Simulation summary

r2SCAN+U run on Rb3NiF7 [No. 127] finished: n-type DOS effective mass = 33 m0, effective conduction band density of states (300 K) = 4.8e+21 per cm³, energy difference between the first and second conduction bands = 0.00 eV, effective hole mass = 5.2 m0, valence band DOS mass = 21 m0, 300 K effective density of valence-band states NV = 2.5e+21 per cm³
r2SCAN+rVV10 run on PaBr4 [I41/amd] finished: n-type DOS effective mass = 12 m0, effective conduction band density of states (300 K) = 1e+21 per cm³, splitting between the lowest CB and the next like-spin CB = 0.05 eV, valence band DOS mass = 25 m0, 300 K effective density of valence-band states NV = 3.2e+21 per cm³, energy separation to the next valence band of the same spin = 1.42 eV
r2SCAN+rVV10 run on Cs2ThI6 [No. 225] finished: n-type DOS effective mass = 6.4 m0, effective conduction band density of states (300 K) = 4.1e+20 per cm³, energy difference between the first and second conduction bands = 0.00 eV, effective hole mass = 1.2 m0, valence band DOS mass = 4.9 m0, 300 K effective density of valence-band states NV = 2.7e+20 per cm³
r2SCAN+rVV10 run on CsAgB2Cl8 [No. 147] finished: n-type DOS effective mass = 1.0 m0, effective conduction band density of states (300 K) = 2.6e+19 per cm³, energy difference between the first and second conduction bands = 1.36 eV, effective hole mass = 3.9 m0, valence band DOS mass = 11 m0, 300 K effective density of valence-band states NV = 9e+20 per cm³
r2SCAN+rVV10 run on Rb3Pr2TbS6 [No. 12] finished: n-type DOS effective mass = 1.3 m0, effective conduction band density of states (300 K) = 3.9e+19 per cm³, energy difference between the first and second conduction bands = 0.36 eV, effective hole mass = 0.94 m0, valence band DOS mass = 1.8 m0, 300 K effective density of valence-band states NV = 6.1e+19 per cm³
r2SCAN+U run on RbKCoO3 [No. 11] finished: n-type DOS effective mass = 6.9 m0, effective conduction band density of states (300 K) = 4.6e+20 per cm³, splitting between the lowest CB and the next like-spin CB = 0.95 eV, effective hole mass = 8.6 m0, valence band DOS mass = 11 m0, 300 K effective density of valence-band states NV = 9.1e+20 per cm³
r2SCAN+rVV10 run on Tl2SrO2 [No. 166] finished: n-type DOS effective mass = 0.28 m0, effective conduction band density of states (300 K) = 3.7e+18 per cm³, energy difference between the first and second conduction bands = 3.62 eV, effective hole mass = 0.86 m0, valence band DOS mass = 4.8 m0, 300 K effective density of valence-band states NV = 2.6e+20 per cm³
r2SCAN run on LaBi2O4I [No. 123] finished: n-type DOS effective mass = 0.27 m0, effective conduction band density of states (300 K) = 3.6e+18 per cm³, energy difference between the first and second conduction bands = 1.61 eV, effective hole mass = 0.88 m0, valence band DOS mass = 3.3 m0, 300 K effective density of valence-band states NV = 1.5e+20 per cm³
r2SCAN+rVV10 run on K3ScNp2Te6 [No. 12] finished: n-type DOS effective mass = 1.7 m0, effective conduction band density of states (300 K) = 5.7e+19 per cm³, splitting between the lowest CB and the next like-spin CB = 0.05 eV, effective hole mass = 1.9 m0, valence band DOS mass = 1.7 m0, 300 K effective density of valence-band states NV = 5.3e+19 per cm³
r2SCAN+rVV10 run on K2Ag2TiTe4 [No. 21] finished: n-type DOS effective mass = 0.91 m0, effective conduction band density of states (300 K) = 2.2e+19 per cm³, energy difference between the first and second conduction bands = 0.30 eV, effective hole mass = 0.65 m0, valence band DOS mass = 0.71 m0, 300 K effective density of valence-band states NV = 1.5e+19 per cm³
r2SCAN run on MnGe13Si17P [No. 6] finished: n-type DOS effective mass = 0.51 m0, effective conduction band density of states (300 K) = 9.1e+18 per cm³, splitting between the lowest CB and the next like-spin CB = 0.66 eV, effective hole mass = 0.39 m0, valence band DOS mass = 0.69 m0, 300 K effective density of valence-band states NV = 1.4e+19 per cm³
r2SCAN+U run on Li2MnF4 [No. 95] finished: n-type DOS effective mass = 0.41 m0, effective conduction band density of states (300 K) = 6.5e+18 per cm³, splitting between the lowest CB and the next like-spin CB = 1.79 eV, energy distance to the bottom of the conduction band of opposite spin = 0.72 eV, effective hole mass = 17 m0, valence band DOS mass = 14 m0
r2SCAN+rVV10 run on C17H14N2O3 [No. 2] finished: n-type DOS effective mass = 4.9 m0, effective conduction band density of states (300 K) = 2.8e+20 per cm³, energy difference between the first and second conduction bands = 0.15 eV, effective hole mass = 7.8 m0, valence band DOS mass = 8.7 m0, 300 K effective density of valence-band states NV = 6.4e+20 per cm³
r2SCAN+rVV10 run on In2GaBr3 [No. 71] finished: n-type DOS effective mass = 0.46 m0, effective conduction band density of states (300 K) = 7.8e+18 per cm³, energy difference between the first and second conduction bands = 1.16 eV, effective hole mass = 0.31 m0, valence band DOS mass = 0.52 m0, 300 K effective density of valence-band states NV = 9.3e+18 per cm³
r2SCAN+rVV10 run on C8H8N2 [No. 19] finished: n-type DOS effective mass = 2.2 m0, effective conduction band density of states (300 K) = 8.4e+19 per cm³, energy difference between the first and second conduction bands = 0.00 eV, effective hole mass = 7.0 m0, valence band DOS mass = 6.6 m0, 300 K effective density of valence-band states NV = 4.2e+20 per cm³
r2SCAN+rVV10 run on Rb2PaCl4F2 [No. 12] finished: n-type DOS effective mass = 10 m0, effective conduction band density of states (300 K) = 8.1e+20 per cm³, splitting between the lowest CB and the next like-spin CB = 0.01 eV, energy distance to the bottom of the conduction band of opposite spin = 0.40 eV, valence band DOS mass = 22 m0, 300 K effective density of valence-band states NV = 2.6e+21 per cm³
r2SCAN run on Na3Sc3ZrSe8 [No. 166] finished: n-type DOS effective mass = 1.2 m0, effective conduction band density of states (300 K) = 3.3e+19 per cm³, energy difference between the first and second conduction bands = 0.02 eV, effective hole mass = 0.56 m0, valence band DOS mass = 1.5 m0, 300 K effective density of valence-band states NV = 4.4e+19 per cm³
r2SCAN+rVV10 run on MgSO3·6H2O [No. 146] finished: n-type DOS effective mass = 0.90 m0, effective conduction band density of states (300 K) = 2.1e+19 per cm³, energy difference between the first and second conduction bands = 1.21 eV, effective hole mass = 18 m0, valence band DOS mass = 13 m0, 300 K effective density of valence-band states NV = 1.2e+21 per cm³
r2SCAN+U run on Na2NiCoF6 [No. 14] finished: n-type DOS effective mass = 35 m0, effective conduction band density of states (300 K) = 5.2e+21 per cm³, splitting between the lowest CB and the next like-spin CB = 0.00 eV, energy distance to the bottom of the conduction band of opposite spin = 0.27 eV, effective hole mass = 12 m0, valence band DOS mass = 9.7 m0
r2SCAN run on KPd2F5 [No. 62] finished: n-type DOS effective mass = 16 m0, effective conduction band density of states (300 K) = 1.6e+21 per cm³, splitting between the lowest CB and the next like-spin CB = 0.00 eV, effective hole mass = 2.4 m0, valence band DOS mass = 5.1 m0, 300 K effective density of valence-band states NV = 2.9e+20 per cm³
r2SCAN+rVV10 run on NaTlPuCl6 [P-31c] finished: n-type DOS effective mass = 12 m0, effective conduction band density of states (300 K) = 1e+21 per cm³, splitting between the lowest CB and the next like-spin CB = 0.00 eV, energy distance to the bottom of the conduction band of opposite spin = 1.06 eV, effective hole mass = 2.8 m0, valence band DOS mass = 2.1 m0
r2SCAN+rVV10 run on C16H12Ca3N2O16 [No. 2] finished: n-type DOS effective mass = 6.0 m0, effective conduction band density of states (300 K) = 3.7e+20 per cm³, energy difference between the first and second conduction bands = 0.26 eV, effective hole mass = 7.7 m0, valence band DOS mass = 6.1 m0, 300 K effective density of valence-band states NV = 3.8e+20 per cm³
r2SCAN run on Ag3Bi3ZrS8 [No. 166] finished: n-type DOS effective mass = 0.78 m0, effective conduction band density of states (300 K) = 1.7e+19 per cm³, energy difference between the first and second conduction bands = 0.15 eV, effective hole mass = 0.28 m0, valence band DOS mass = 0.79 m0, 300 K effective density of valence-band states NV = 1.8e+19 per cm³
r2SCAN+rVV10 run on In3PS3 [No. 31] finished: n-type DOS effective mass = 0.19 m0, effective conduction band density of states (300 K) = 2e+18 per cm³, energy difference between the first and second conduction bands = 0.82 eV, effective hole mass = 1.4 m0, valence band DOS mass = 2.5 m0, 300 K effective density of valence-band states NV = 1e+20 per cm³